Simulation summary

When monoclinic TiGe₃O₈ (C2/m, No. 12) (+2% biaxial strain in the (010) plane, other dimensions held) is calculated with GGA-PBE, the hole eff. mass (directional harmonic avg.) is 1.550 m0.